Calculated properties

bare Ru(0001) surface, reaction Ru(tmm)(CO)3 → Ru(tmm)(CO)3* (between the inhibitors; Ru(tmm)(CO)3 = tricarbonyl(trimethylenemethane)ruthenium) at a full inhibitor layer of butyl(dimethylamino)dimethylsilane (bound by SiMe2(nBu)(NMe2) → SiC8H20N* + ½ H2; 1.9 per nm²), 1.57 nm² cell | r2SCAN+rVV10 (remark: not checked against measurements; the inhibitors move aside, over an unknown barrier; the top may be a constrained point on the way into the layer) | E_TS − E(separated reactants): -0.08 eV | activation barrier from the adsorbed state: 0.23 eV
bare W(110) surface, reaction Mo(cht)(CO)3 → Mo(cht)(CO)2* + CO* (Mo(cht)(CO)3 = tricarbonyl(cycloheptatriene)molybdenum) at a full inhibitor layer of ethanol (bound by EtOH → C2H5O* + ½ H2; 6.7 per nm²), less one molecule per cell,, 1.48 nm² cell | rev-vdW-DF2//r2SCAN+rVV10 (remark: not checked against measurements; a higher saddle may lie on the way; a spectator ligand has slipped on or left its metal; from a constrained structure, not a true saddle; the reference layer relaxed to a lower form) | E_TS − E(separated reactants): 2.15 eV | activation barrier from the adsorbed state: 2.48 eV | change in transition-state energy on inhibition, inhibited minus uninhibited, most favourable site on each surface: 7.37 eV
chlorinated monoclinic HfO2(-111) slab with a terminal Cl density of 2.3 nm⁻² and a bridging Cl density of 6.9 nm⁻², reaction Mo(PhEt)2 → Mo(PhEt)* + PhEt (Mo(PhEt)2 = bis(ethylbenzene)molybdenum), 1.31 nm² cell | r2SCAN+rVV10 (remark: this method missed its lab check on barriers; a lower path may exist; a spin crossing wasn't calculated; includes the strain of a crowded layer; the saddle may be that of another motion) | E_TS − E(separated reactants): 0.72 eV
OH-terminated amorphous SiO2 (4.1 OH nm⁻²), reaction RuCpEt(CO)2 → Ru(C5H5)Et(CO)* + CO (RuCpEt(CO)2 = dicarbonyl(cyclopentadienyl)(ethyl)ruthenium) at a full inhibitor layer of bis(dimethylamino)dimethylsilane (bound by SiMe2(NMe2)2 + H* → SiC4H12N* + C2H7N; 2.1 per nm²), less one molecule per cell,, 1.45 nm² cell | ωB97M-V//r2SCAN+rVV10 (remark: not checked against measurements; from a constrained structure, not a true saddle; one patch of a glass that a learned potential made; the reference layer relaxed to a lower form; the slab has a lower form) | E_TS − E(separated reactants): 1.40 eV | activation barrier from the adsorbed state: 2.24 eV | change in transition-state energy on inhibition, inhibited minus uninhibited, most favourable site on each surface: 0.29 eV
bare Cu(111), reaction RuO4 → RuO3* + O* at a full inhibitor layer of isopropanol (bound by iPrOH → C3H7O* + ½ H2; 3.4 per nm²), less one molecule per cell,, 1.48 nm² cell | optB88-vdW//r2SCAN+rVV10 (remark: not checked against measurements) | E_TS − E(separated reactants): -2.22 eV | activation barrier from the adsorbed state: 0.65 eV | change in transition-state energy on inhibition, inhibited minus uninhibited, most favourable site on each surface: -0.32 eV | reaction energy from the separated reactants to the adsorbed products: -2.55 eV
TiN(100) (clean surface), reaction Ru(chd)(CO)3 → Ru(chd)(CO)2* + CO* (Ru(chd)(CO)3 = tricarbonyl(1,3-cyclohexadiene)ruthenium) at a full inhibitor layer of 3-hexyne (bound by hexyne → C6H9* + ½ H2; 2.8 per nm²), less one molecule per cell,, 1.78 nm² cell | r2SCAN+rVV10 (remark: not checked against measurements; from a constrained structure, not a true saddle) | E_TS − E(separated reactants): -0.04 eV | activation barrier from the adsorbed state: 0.89 eV | change in transition-state energy on inhibition, inhibited minus uninhibited, most favourable site on each surface: 0.89 eV